Relaxed structures from a DFT study of interstitial Li at the C core of the basal 90° Shockley partial in SiC (P63mc)

They can include metastable forms and reference structures, such as a clean host or a free molecule. Learned potentials proposed many of the starting structures, and made any amorphous part.

The defect in the dipole's cell (C448LiSi448, charge +1), relaxed in r2SCAN:
897
Lattice="19.5304 -20.1947 -1.4829 17.7455 20.1947 1.5496 0 0 12.3107" pbc="T T T"
C 7.007 -2.982 -0.085
Si 5.325 -2.256 -0.104
C 19.103 -17.97 -0.037
Si 20.9 -17.345 -0.037
C 20.984 -15.451 -0.012
C 15.689 -15.425 -0.015
Si 17.463 -14.802 -0.01
Si 22.774 -14.825 -0.005
C 17.499 -12.908 0.013
C 22.814 -12.921 0.022
Si 15.736 -12.278 0.014
Si 21.041 -12.286 0.02
Si 26.387 -12.311 0.045
C 10.428 -10.416 0.024
C 15.736 -10.397 0.033
C 21.052 -10.391 0.04
Si 13.963 -9.782 0.034
Si 19.273 -9.761 0.041
Si 24.618 -9.746 0.049
C 8.646 -7.954 0.006
Si 10.418 -7.364 0.038
C 31.812 -5.316 0.027
Si 6.928 -4.86 -0.033
Si 28.179 -4.574 0.036
C 33.736 -2.811 -0.009
C 28.169 -2.601 0.001
Si 31.967 -2.149 -0.024
C 26.399 -10.395 0.052
C 13.941 -7.9 0.053
C 19.251 -7.863 0.061
C 24.615 -7.83 0.065
C 29.972 -7.823 0.051
Si 15.699 -7.265 0.061
Si 21.023 -7.231 0.067
Si 26.399 -7.176 0.066
C 10.406 -5.506 0.062
C 15.647 -5.378 0.087
C 20.969 -5.339 0.089
C 26.383 -5.255 0.081
Si 12.137 -4.83 0.087
Si 17.398 -4.73 0.092
Si 22.739 -4.693 0.096
C 12.064 -2.925 0.14
C 17.282 -2.834 0.117
C 22.622 -2.799 0.126
Si 10.23 -2.514 0.142
Si 15.495 -2.22 0.126
Si 20.797 -2.187 0.121
Si 26.226 -2.075 0.133
C 20.58 -0.303 0.14
Si 18.779 0.325 0.131
C 15.288 -0.329 0.153
Si 13.52 0.344 0.195
Si 24.049 0.369 0.197
Li 11.76 -1.013 0.268
C 25.842 -0.22 0.302
C 9.889 -0.595 0.453
C 8.315 -0.564 1.099
C 29.622 -0.194 1.302
C 4.434 -2.876 1.447
Si 2.709 -2.214 1.449
C 2.931 -0.318 1.409
Si 4.754 0.295 1.364
Si 31.412 0.386 1.424
C 4.937 2.184 1.428
Si 6.772 2.772 1.438
Si 18.244 -17.333 1.505
C 23.656 -15.47 1.53
C 18.328 -15.441 1.526
Si 14.833 -14.778 1.527
Si 20.109 -14.812 1.531
C 14.857 -12.894 1.549
Si 7.76 -7.36 1.539
C 7.77 -5.503 1.522
C 30.999 -2.758 1.529
Si 7.866 -2.397 1.452
Si 34.668 -2.185 1.523
Si 29.209 -2.05 1.499
C 34.88 -0.291 1.487
Si 36.683 0.334 1.498
C 31.587 2.275 1.497
Si 33.36 2.881 1.51
Si 28.167 3.02 1.525
C 6.819 4.678 1.493
C 28.179 4.868 1.541
Si 29.949 5.45 1.538
Si 10.429 10.442 1.543
C 15.799 12.311 1.53
C 21.097 12.283 1.534
Si 17.583 12.932 1.527
Si 22.867 12.883 1.535
Si 12.241 12.977 1.528
C 17.643 14.825 1.505
C 22.904 14.762 1.511
Si 14.098 15.486 1.502
Si 19.432 15.452 1.5
C 19.553 17.349 1.468
Si 17.808 17.996 1.468
C 20.151 -12.913 1.554
C 25.488 -12.944 1.576
Si 13.092 -12.274 1.551
Si 18.383 -12.284 1.555
Si 23.711 -12.293 1.567
C 13.088 -10.406 1.568
C 18.389 -10.394 1.576
C 23.725 -10.388 1.584
Si 11.313 -9.811 1.566
Si 16.614 -9.767 1.577
Si 21.942 -9.754 1.584
Si 27.29 -9.744 1.594
C 11.301 -7.946 1.577
C 16.589 -7.876 1.598
C 21.928 -7.85 1.603
C 27.296 -7.817 1.602
Si 13.054 -7.304 1.593
Si 18.354 -7.245 1.604
Si 23.707 -7.209 1.608
Si 29.079 -7.168 1.589
C 13.019 -5.421 1.621
C 18.296 -5.355 1.627
C 23.665 -5.31 1.628
C 29.092 -5.235 1.577
Si 9.529 -4.942 1.612
Si 14.762 -4.767 1.632
Si 20.057 -4.715 1.633
Si 30.924 -4.658 1.563
Si 25.446 -4.645 1.631
C 10.503 2.092 1.646
C 21.25 2.229 1.647
C 26.431 2.389 1.639
Si 17.709 2.842 1.642
Si 22.989 2.877 1.646
C 12.236 4.674 1.605
C 17.617 4.729 1.612
C 22.922 4.76 1.611
Si 8.623 5.295 1.561
Si 14.023 5.338 1.605
Si 19.383 5.367 1.608
Si 24.665 5.43 1.596
C 8.635 7.222 1.555
C 13.991 7.242 1.579
C 19.34 7.259 1.584
C 24.643 7.3 1.578
C 29.954 7.32 1.559
Si 12.204 7.869 1.57
Si 17.56 7.883 1.579
Si 22.868 7.892 1.58
Si 28.18 7.919 1.563
C 12.206 9.78 1.55
C 17.55 9.773 1.557
C 22.855 9.764 1.563
Si 15.776 10.41 1.551
Si 21.087 10.396 1.556
Si 26.396 10.376 1.566
C 9.53 -3.11 1.685
C 14.672 -2.87 1.666
C 19.937 -2.821 1.657
C 25.352 -2.745 1.669
Si 12.911 -2.307 1.735
Si 18.134 -2.202 1.659
Si 23.489 -2.157 1.67
C 17.93 -0.316 1.673
C 23.221 -0.279 1.722
Si 16.128 0.315 1.691
Si 21.423 0.339 1.684
C 15.942 2.206 1.652
Si 12.307 2.778 1.652
C 12.609 -0.371 1.775
Si 10.655 0.215 1.934
Si 26.625 0.544 1.883
Si 7.48 0.211 2.755
Si 28.834 0.548 2.806
C 5.618 -0.36 2.874
C 19.103 -17.97 3.041
Si 20.9 -17.345 3.041
Si 6.926 -4.859 3.047
C 7 -2.982 2.999
Si 5.322 -2.255 2.976
C 32.238 -0.262 2.976
Si 2.07 0.322 2.957
Si 34.036 0.349 3.02
C 7.683 2.107 2.967
C 2.24 2.213 2.98
C 34.206 2.24 3.047
C 29.009 2.395 3.042
Si 4.052 2.828 2.975
Si 30.768 2.943 3.044
Si 5.927 5.336 3.034
C 14.975 14.842 3.044
C 20.286 14.807 3.044
Si 22.065 15.42 3.041
Si 16.776 15.466 3.039
C 16.895 17.364 3.013
C 20.983 -15.451 3.066
C 15.689 -15.425 3.062
Si 17.463 -14.802 3.068
Si 22.774 -14.825 3.073
C 17.499 -12.908 3.09
C 22.814 -12.921 3.099
Si 15.737 -12.278 3.092
Si 21.041 -12.286 3.098
Si 26.387 -12.311 3.123
C 10.428 -10.417 3.102
C 15.736 -10.397 3.111
C 21.052 -10.391 3.118
C 26.399 -10.395 3.129
Si 13.963 -9.782 3.111
Si 19.273 -9.761 3.119
Si 24.619 -9.746 3.127
C 8.646 -7.955 3.083
C 13.941 -7.901 3.13
C 19.251 -7.864 3.139
C 24.615 -7.83 3.143
C 29.972 -7.823 3.129
Si 10.418 -7.367 3.118
Si 15.699 -7.264 3.141
Si 21.023 -7.231 3.145
Si 26.399 -7.176 3.144
C 10.41 -5.515 3.143
C 31.812 -5.316 3.104
Si 28.179 -4.574 3.114
C 33.736 -2.811 3.069
C 28.169 -2.601 3.079
Si 31.967 -2.149 3.054
Si 9.536 2.706 3.143
C 9.526 4.631 3.118
C 14.936 4.712 3.149
C 25.546 4.831 3.136
C 30.813 4.817 3.072
Si 11.32 5.303 3.134
Si 16.712 5.357 3.146
Si 22.032 5.381 3.146
Si 27.301 5.465 3.091
C 11.31 7.222 3.11
C 16.671 7.253 3.121
C 21.996 7.267 3.122
C 27.295 7.326 3.1
Si 9.53 7.87 3.095
Si 14.885 7.876 3.115
Si 20.22 7.884 3.119
Si 25.519 7.91 3.113
C 9.536 9.791 3.083
C 14.882 9.774 3.093
C 20.206 9.767 3.099
C 25.51 9.772 3.106
Si 13.104 10.419 3.087
Si 18.437 10.404 3.092
Si 23.735 10.382 3.099
C 13.126 12.33 3.069
C 18.456 12.3 3.07
C 23.735 12.255 3.079
Si 14.919 12.946 3.065
Si 20.231 12.917 3.068
C 15.647 -5.378 3.167
C 20.969 -5.339 3.167
C 26.383 -5.255 3.159
Si 12.137 -4.834 3.171
Si 17.397 -4.73 3.171
Si 22.739 -4.693 3.174
C 12.079 -2.944 3.227
C 17.283 -2.836 3.196
C 22.622 -2.799 3.204
Si 10.316 -2.413 3.238
Si 15.497 -2.219 3.213
Si 20.797 -2.187 3.199
Si 26.226 -2.075 3.21
C 15.263 -0.333 3.232
C 20.58 -0.304 3.219
Si 18.779 0.324 3.211
C 13.247 2.172 3.2
C 18.608 2.216 3.185
C 23.868 2.26 3.191
Si 15.025 2.824 3.186
Si 20.361 2.852 3.181
Si 25.571 2.97 3.176
C 20.277 4.738 3.152
Si 13.441 0.285 3.291
Si 24.049 0.369 3.274
C 25.842 -0.22 3.379
C 9.886 -0.576 3.538
C 8.306 -0.561 4.177
C 29.622 -0.195 4.38
Si 4.754 0.295 4.443
C 4.432 -2.876 4.526
Si 7.883 -2.395 4.522
Si 2.708 -2.214 4.528
C 2.93 -0.318 4.487
Si 31.412 0.386 4.501
C 4.937 2.184 4.506
Si 6.772 2.772 4.516
C 19.553 17.349 4.546
Si 17.808 17.996 4.546
C 18.007 19.892 4.519
Si 18.244 -17.333 4.582
C 23.656 -15.47 4.607
C 18.328 -15.441 4.603
Si 14.833 -14.778 4.605
Si 20.109 -14.812 4.608
C 14.857 -12.894 4.627
C 20.151 -12.913 4.632
Si 13.092 -12.274 4.629
Si 18.383 -12.284 4.633
Si 23.711 -12.293 4.644
C 13.088 -10.407 4.646
Si 11.313 -9.811 4.644
Si 7.764 -7.355 4.616
C 7.777 -5.497 4.599
Si 30.924 -4.658 4.64
C 30.999 -2.758 4.606
Si 34.668 -2.185 4.601
Si 29.209 -2.05 4.577
C 34.88 -0.291 4.564
Si 36.682 0.334 4.576
C 31.587 2.275 4.575
Si 33.36 2.881 4.588
Si 28.167 3.02 4.603
C 6.819 4.678 4.571
C 28.179 4.868 4.618
Si 8.624 5.293 4.639
Si 29.949 5.45 4.616
C 8.635 7.222 4.632
C 29.954 7.32 4.637
Si 12.204 7.868 4.647
Si 28.18 7.919 4.64
C 12.206 9.78 4.628
C 17.55 9.772 4.635
C 22.855 9.765 4.641
Si 10.429 10.442 4.621
Si 15.776 10.409 4.629
Si 21.087 10.396 4.634
Si 26.396 10.375 4.644
C 15.799 12.31 4.607
C 21.097 12.282 4.612
Si 17.583 12.932 4.605
Si 22.867 12.883 4.613
Si 12.241 12.977 4.606
C 17.643 14.825 4.582
C 22.903 14.761 4.589
Si 14.098 15.486 4.58
Si 19.432 15.452 4.577
C 25.488 -12.944 4.654
C 18.389 -10.394 4.653
C 23.725 -10.388 4.661
Si 16.614 -9.767 4.655
Si 21.942 -9.754 4.661
Si 27.29 -9.744 4.672
C 11.302 -7.948 4.656
C 16.589 -7.876 4.676
C 21.928 -7.85 4.68
C 27.296 -7.817 4.679
Si 13.055 -7.305 4.673
Si 18.354 -7.245 4.682
Si 23.707 -7.209 4.685
Si 29.079 -7.168 4.667
C 13.02 -5.429 4.701
C 18.296 -5.356 4.705
C 23.665 -5.31 4.706
C 29.092 -5.235 4.654
Si 9.538 -4.923 4.682
Si 14.754 -4.757 4.71
Si 20.056 -4.714 4.711
Si 25.446 -4.645 4.709
C 9.554 -3.09 4.744
C 14.653 -2.86 4.742
C 19.937 -2.821 4.735
C 25.352 -2.745 4.747
Si 18.132 -2.201 4.737
Si 23.489 -2.157 4.748
C 17.924 -0.316 4.75
C 10.509 2.086 4.723
C 15.94 2.203 4.729
C 21.25 2.229 4.725
C 26.431 2.389 4.716
Si 12.304 2.775 4.727
Si 17.705 2.84 4.719
Si 22.989 2.876 4.724
C 12.237 4.674 4.682
C 17.615 4.727 4.689
C 22.922 4.76 4.689
Si 14.022 5.336 4.682
Si 19.381 5.366 4.686
Si 24.664 5.43 4.674
C 13.992 7.241 4.656
C 19.339 7.258 4.661
C 24.643 7.3 4.656
Si 17.559 7.881 4.657
Si 22.869 7.893 4.657
Si 12.871 -2.262 4.771
C 12.578 -0.379 4.844
C 23.221 -0.279 4.8
Si 16.115 0.311 4.764
Si 21.423 0.339 4.762
Si 10.705 0.189 4.975
Si 26.625 0.544 4.961
Si 7.485 0.209 5.826
Si 28.834 0.548 5.883
C 5.618 -0.36 5.951
Si 2.07 0.322 6.035
C 7.684 2.106 6.043
C 19.103 -17.97 6.119
Si 20.9 -17.345 6.119
C 20.984 -15.451 6.143
C 15.689 -15.425 6.14
Si 17.463 -14.802 6.146
Si 6.929 -4.856 6.122
C 7.008 -2.981 6.071
C 33.736 -2.811 6.146
Si 5.327 -2.254 6.051
Si 31.967 -2.149 6.131
C 32.238 -0.262 6.054
Si 34.036 0.349 6.098
C 2.24 2.213 6.058
C 34.206 2.239 6.124
C 29.009 2.395 6.12
Si 4.052 2.828 6.053
Si 30.768 2.943 6.121
C 30.813 4.816 6.149
Si 5.927 5.336 6.111
C 13.126 12.33 6.147
C 18.456 12.3 6.147
Si 14.919 12.946 6.143
Si 20.231 12.917 6.146
C 14.975 14.842 6.122
C 20.286 14.807 6.122
Si 22.065 15.42 6.119
Si 16.776 15.466 6.117
C 16.894 17.364 6.091
Si 22.774 -14.825 6.15
C 17.5 -12.908 6.168
C 22.814 -12.921 6.177
Si 15.737 -12.278 6.169
Si 21.041 -12.286 6.176
Si 26.387 -12.311 6.2
C 10.428 -10.418 6.18
C 15.736 -10.397 6.189
C 21.052 -10.391 6.196
C 26.398 -10.395 6.207
Si 13.964 -9.783 6.189
Si 19.273 -9.761 6.197
Si 24.618 -9.746 6.205
C 8.647 -7.954 6.161
C 13.942 -7.902 6.208
C 19.251 -7.864 6.217
C 24.615 -7.83 6.221
C 29.972 -7.823 6.207
Si 10.419 -7.362 6.193
Si 15.698 -7.262 6.217
Si 21.023 -7.231 6.223
Si 26.399 -7.176 6.222
C 10.411 -5.51 6.217
C 15.645 -5.376 6.243
C 20.969 -5.339 6.245
C 26.383 -5.255 6.236
C 31.812 -5.316 6.182
Si 12.138 -4.825 6.242
Si 17.395 -4.729 6.248
Si 28.179 -4.574 6.191
C 28.169 -2.601 6.156
Si 9.54 2.698 6.213
C 9.527 4.629 6.194
C 14.936 4.711 6.227
C 20.276 4.738 6.229
C 25.546 4.831 6.214
Si 11.319 5.301 6.21
Si 16.711 5.356 6.223
Si 22.032 5.381 6.223
Si 27.301 5.465 6.168
C 11.31 7.222 6.188
C 16.671 7.253 6.198
C 21.995 7.267 6.2
C 27.295 7.326 6.177
Si 9.53 7.87 6.171
Si 14.885 7.876 6.192
Si 20.22 7.883 6.197
Si 25.519 7.91 6.19
C 9.536 9.791 6.16
C 14.882 9.773 6.171
C 20.206 9.767 6.176
C 25.51 9.772 6.184
Si 13.105 10.419 6.164
Si 18.437 10.404 6.17
Si 23.736 10.383 6.176
C 23.737 12.258 6.157
Si 22.739 -4.693 6.252
C 12.082 -2.937 6.292
C 17.279 -2.835 6.273
C 22.622 -2.799 6.282
Si 10.318 -2.411 6.311
Si 15.486 -2.22 6.283
Si 20.797 -2.187 6.277
Si 26.226 -2.075 6.288
C 15.257 -0.334 6.31
C 20.579 -0.303 6.296
Si 18.775 0.324 6.286
C 13.246 2.171 6.277
C 18.607 2.216 6.262
C 23.868 2.26 6.269
Si 15.022 2.822 6.262
Si 20.36 2.852 6.258
Si 25.571 2.97 6.253
Si 13.432 0.281 6.355
Si 24.05 0.369 6.352
C 25.843 -0.22 6.457
C 9.895 -0.577 6.602
C 8.308 -0.559 7.253
C 29.622 -0.194 7.457
Si 4.755 0.294 7.518
C 4.433 -2.876 7.6
Si 7.885 -2.393 7.594
Si 2.708 -2.214 7.604
C 2.93 -0.318 7.565
C 34.88 -0.291 7.642
Si 31.412 0.386 7.579
C 4.937 2.184 7.583
Si 6.773 2.772 7.59
C 6.819 4.678 7.648
C 19.552 17.349 7.623
Si 17.808 17.996 7.624
C 18.006 19.892 7.597
Si 18.244 -17.333 7.66
C 23.657 -15.47 7.685
C 18.328 -15.441 7.681
Si 14.833 -14.778 7.683
Si 20.109 -14.812 7.686
C 14.857 -12.895 7.705
C 20.151 -12.913 7.71
C 25.488 -12.944 7.732
Si 13.092 -12.274 7.706
Si 18.383 -12.284 7.711
Si 23.711 -12.293 7.722
C 13.088 -10.407 7.724
C 18.389 -10.394 7.731
C 23.725 -10.388 7.739
Si 11.313 -9.811 7.721
Si 16.614 -9.767 7.732
Si 21.942 -9.754 7.739
Si 27.29 -9.744 7.749
C 11.302 -7.948 7.732
Si 7.764 -7.355 7.693
Si 13.054 -7.304 7.748
Si 29.079 -7.168 7.745
C 7.777 -5.497 7.676
C 29.092 -5.235 7.732
Si 30.924 -4.658 7.718
C 30.999 -2.758 7.684
Si 34.668 -2.185 7.679
Si 29.209 -2.05 7.655
Si 36.683 0.334 7.654
C 31.587 2.275 7.652
Si 33.36 2.881 7.665
Si 28.167 3.02 7.68
C 28.179 4.868 7.696
Si 8.623 5.295 7.712
Si 29.949 5.449 7.694
C 8.635 7.223 7.709
C 13.992 7.241 7.734
C 19.339 7.258 7.739
C 24.643 7.3 7.733
C 29.954 7.319 7.714
Si 12.204 7.869 7.724
Si 17.559 7.881 7.734
Si 22.869 7.893 7.735
Si 28.18 7.918 7.718
C 12.206 9.78 7.706
C 17.55 9.772 7.712
C 22.855 9.765 7.718
Si 10.429 10.442 7.699
Si 15.776 10.409 7.706
Si 21.087 10.396 7.711
Si 26.396 10.376 7.721
C 15.799 12.31 7.685
C 21.098 12.283 7.689
Si 17.582 12.932 7.682
Si 22.868 12.884 7.69
Si 12.241 12.977 7.683
C 17.642 14.825 7.66
C 22.905 14.762 7.666
Si 14.098 15.486 7.657
Si 19.431 15.452 7.655
C 16.589 -7.876 7.753
C 21.928 -7.85 7.758
C 27.296 -7.817 7.757
Si 18.353 -7.244 7.759
Si 23.707 -7.209 7.763
C 13.019 -5.427 7.776
C 18.295 -5.355 7.782
C 23.665 -5.31 7.784
Si 9.538 -4.923 7.754
Si 14.754 -4.756 7.786
Si 20.056 -4.714 7.788
Si 25.446 -4.645 7.787
C 9.554 -3.09 7.819
C 14.652 -2.86 7.82
C 19.935 -2.821 7.812
C 25.352 -2.745 7.824
Si 12.871 -2.262 7.834
Si 18.131 -2.201 7.812
Si 23.489 -2.157 7.825
C 17.923 -0.316 7.827
Si 16.113 0.311 7.837
Si 21.423 0.339 7.838
C 10.509 2.087 7.801
C 15.94 2.203 7.806
C 21.25 2.229 7.802
C 26.431 2.389 7.794
Si 12.304 2.775 7.8
Si 17.705 2.84 7.796
Si 22.989 2.877 7.801
C 12.237 4.674 7.759
C 17.615 4.727 7.767
C 22.922 4.76 7.766
Si 14.022 5.336 7.758
Si 19.381 5.366 7.763
Si 24.664 5.43 7.752
C 12.577 -0.378 7.923
C 23.221 -0.279 7.877
Si 10.705 0.189 8.032
Si 26.625 0.544 8.039
Si 7.485 0.21 8.898
C 5.618 -0.36 9.028
Si 28.834 0.548 8.961
C 7.003 -2.982 9.142
Si 5.324 -2.254 9.126
C 32.238 -0.262 9.131
Si 2.071 0.322 9.112
C 7.683 2.107 9.12
C 2.241 2.213 9.136
Si 4.053 2.828 9.13
C 19.104 -17.97 9.196
Si 20.9 -17.345 9.196
C 20.984 -15.451 9.221
C 15.689 -15.425 9.218
Si 17.463 -14.802 9.223
Si 22.775 -14.825 9.228
C 17.499 -12.908 9.246
Si 15.736 -12.278 9.247
C 8.646 -7.955 9.238
Si 6.927 -4.858 9.197
C 33.736 -2.811 9.224
C 28.169 -2.601 9.234
Si 31.967 -2.149 9.209
Si 34.036 0.349 9.176
C 34.206 2.239 9.202
C 29.009 2.395 9.197
Si 30.768 2.943 9.199
C 30.813 4.816 9.227
Si 5.928 5.336 9.188
Si 27.301 5.465 9.246
Si 9.53 7.87 9.249
C 9.536 9.791 9.238
C 14.882 9.774 9.248
Si 13.104 10.419 9.242
Si 18.437 10.405 9.247
C 13.126 12.33 9.225
C 18.456 12.3 9.225
C 23.737 12.258 9.234
Si 14.919 12.946 9.22
Si 20.231 12.918 9.223
C 14.975 14.842 9.2
C 20.286 14.807 9.199
Si 22.065 15.42 9.195
Si 16.776 15.466 9.195
C 16.894 17.364 9.168
C 22.815 -12.921 9.255
Si 21.041 -12.286 9.253
Si 26.387 -12.311 9.278
C 10.428 -10.417 9.257
C 15.736 -10.397 9.267
C 21.052 -10.391 9.273
C 26.399 -10.395 9.285
Si 13.963 -9.782 9.267
Si 19.273 -9.761 9.274
Si 24.619 -9.746 9.282
C 13.941 -7.9 9.286
C 19.251 -7.863 9.294
C 24.615 -7.83 9.298
C 29.972 -7.823 9.284
Si 10.419 -7.367 9.268
Si 15.698 -7.263 9.294
Si 21.023 -7.231 9.3
Si 26.399 -7.176 9.299
C 10.411 -5.515 9.29
C 15.645 -5.376 9.32
C 20.969 -5.339 9.322
C 26.383 -5.255 9.314
C 31.812 -5.316 9.26
Si 12.137 -4.83 9.315
Si 17.395 -4.729 9.325
Si 22.739 -4.693 9.329
Si 28.179 -4.574 9.269
C 18.608 2.216 9.339
C 23.868 2.26 9.347
Si 9.534 2.711 9.279
Si 15.025 2.825 9.338
Si 20.361 2.853 9.336
Si 25.571 2.97 9.331
C 9.526 4.634 9.269
C 14.936 4.713 9.304
C 20.277 4.738 9.307
C 25.546 4.831 9.291
Si 11.32 5.304 9.286
Si 16.713 5.357 9.3
Si 22.032 5.382 9.301
C 11.31 7.223 9.265
C 16.671 7.254 9.276
C 21.996 7.267 9.277
C 27.295 7.326 9.255
Si 14.885 7.877 9.269
Si 20.22 7.884 9.274
Si 25.519 7.91 9.268
C 20.206 9.767 9.253
C 25.51 9.772 9.261
Si 23.736 10.383 9.254
C 12.08 -2.939 9.361
C 17.28 -2.835 9.35
C 22.622 -2.799 9.359
Si 10.316 -2.414 9.38
Si 15.49 -2.219 9.356
Si 20.797 -2.187 9.353
Si 26.226 -2.075 9.366
C 15.26 -0.332 9.388
C 20.58 -0.303 9.372
Si 13.44 0.286 9.423
Si 18.779 0.325 9.361
Si 24.049 0.369 9.429
C 13.247 2.173 9.354
C 25.843 -0.22 9.535
C 9.891 -0.583 9.662
C 8.303 -0.561 10.331
C 29.622 -0.194 10.535
C 2.932 -0.318 10.643
Si 4.756 0.294 10.596
Si 18.244 -17.333 10.738
C 4.435 -2.876 10.679
Si 7.869 -2.395 10.665
Si 2.709 -2.214 10.682
Si 29.209 -2.05 10.733
C 34.88 -0.291 10.72
Si 36.683 0.334 10.731
Si 31.412 0.386 10.657
C 4.938 2.184 10.661
C 31.587 2.275 10.73
Si 6.772 2.772 10.668
Si 33.36 2.881 10.743
C 6.819 4.678 10.726
C 17.643 14.825 10.738
C 22.904 14.762 10.743
Si 14.098 15.486 10.735
Si 19.432 15.452 10.732
C 19.553 17.349 10.701
Si 17.808 17.996 10.701
C 18.007 19.892 10.675
C 23.657 -15.47 10.763
C 18.328 -15.441 10.759
Si 14.833 -14.778 10.76
Si 20.109 -14.812 10.764
C 14.857 -12.894 10.782
C 20.151 -12.913 10.787
C 25.488 -12.944 10.809
Si 13.092 -12.274 10.784
Si 18.383 -12.284 10.788
Si 23.711 -12.293 10.8
C 13.088 -10.406 10.802
C 18.389 -10.394 10.809
C 23.725 -10.388 10.817
Si 11.313 -9.81 10.799
Si 16.614 -9.767 10.809
Si 21.942 -9.754 10.816
Si 27.29 -9.744 10.827
C 11.301 -7.946 10.81
C 16.589 -7.876 10.83
C 21.928 -7.85 10.836
C 27.296 -7.817 10.835
Si 7.76 -7.36 10.77
Si 13.054 -7.303 10.827
Si 18.354 -7.244 10.836
Si 23.707 -7.209 10.841
Si 29.079 -7.168 10.822
C 7.77 -5.503 10.752
C 29.092 -5.235 10.81
Si 9.53 -4.944 10.823
Si 30.924 -4.658 10.796
C 30.999 -2.758 10.762
Si 34.668 -2.185 10.756
Si 28.167 3.02 10.758
C 12.237 4.678 10.836
C 17.617 4.729 10.845
C 22.922 4.76 10.844
C 28.179 4.868 10.774
Si 8.623 5.295 10.791
Si 14.024 5.34 10.835
Si 19.383 5.367 10.84
Si 24.665 5.43 10.829
Si 29.949 5.449 10.771
C 8.636 7.222 10.787
C 13.992 7.243 10.812
C 19.34 7.259 10.816
C 24.643 7.3 10.811
C 29.954 7.32 10.792
Si 12.204 7.869 10.802
Si 17.56 7.883 10.811
Si 22.869 7.893 10.812
Si 28.18 7.919 10.796
C 12.206 9.78 10.783
C 17.55 9.773 10.79
C 22.855 9.765 10.795
Si 10.429 10.442 10.776
Si 15.776 10.41 10.784
Si 21.087 10.396 10.789
Si 26.396 10.376 10.798
C 15.799 12.311 10.763
C 21.097 12.283 10.766
Si 17.583 12.932 10.76
Si 22.867 12.884 10.767
Si 12.241 12.977 10.761
C 13.018 -5.421 10.855
C 18.296 -5.355 10.86
C 23.665 -5.31 10.861
Si 14.758 -4.761 10.863
Si 20.057 -4.714 10.865
Si 25.446 -4.645 10.864
C 9.532 -3.112 10.872
C 14.659 -2.863 10.898
C 19.937 -2.821 10.89
C 25.352 -2.745 10.902
Si 12.888 -2.286 10.886
Si 18.133 -2.201 10.889
Si 23.489 -2.157 10.903
C 17.93 -0.315 10.902
Si 16.129 0.316 10.909
Si 21.423 0.339 10.916
C 10.5 2.112 10.872
C 15.943 2.207 10.883
C 21.25 2.23 10.88
C 26.431 2.389 10.872
Si 12.31 2.785 10.874
Si 17.709 2.842 10.873
Si 22.989 2.877 10.879
C 12.595 -0.359 11.003
C 23.221 -0.279 10.955
Si 10.649 0.246 11.063
Si 26.625 0.544 11.116
Si 7.482 0.209 11.983
Si 28.834 0.548 12.039
C 5.62 -0.361 12.108
C 32.238 -0.262 12.209
Si 2.071 0.322 12.19
C 7.683 2.105 12.2
C 2.241 2.213 12.213
Si 4.053 2.828 12.208
C 16.895 17.364 12.246
Si 34.036 0.349 12.253
C 34.206 2.24 12.28
C 29.009 2.395 12.275
Si 30.768 2.943 12.277
C 30.813 4.816 12.305
Si 5.927 5.336 12.266
Si 27.301 5.465 12.324
C 11.31 7.223 12.343
C 27.295 7.326 12.333
Si 9.53 7.87 12.327
Si 14.886 7.877 12.348
Si 25.519 7.91 12.346
C 9.536 9.791 12.316
C 14.882 9.774 12.326
C 20.206 9.767 12.331
C 25.51 9.772 12.339
Si 13.104 10.42 12.32
Si 18.437 10.405 12.325
Si 23.735 10.382 12.332
C 13.126 12.33 12.302
C 18.456 12.3 12.303
C 23.735 12.255 12.312
Si 14.919 12.946 12.298
Si 20.231 12.917 12.301
C 14.975 14.842 12.277
C 20.287 14.807 12.277
Si 22.065 15.42 12.273
Si 16.777 15.466 12.272
C 13.258 2.197 12.432
C 18.608 2.216 12.417
C 23.868 2.26 12.424
Si 9.531 2.709 12.371
Si 15.038 2.841 12.417
Si 20.361 2.853 12.414
Si 25.571 2.97 12.408
C 9.526 4.632 12.351
C 14.941 4.722 12.382
C 20.277 4.738 12.385
C 25.546 4.831 12.369
Si 11.32 5.303 12.366
Si 16.716 5.362 12.378
Si 22.032 5.381 12.379
C 16.673 7.256 12.354
C 21.996 7.267 12.355
Si 20.22 7.884 12.352
C 18.007 19.892 13.752
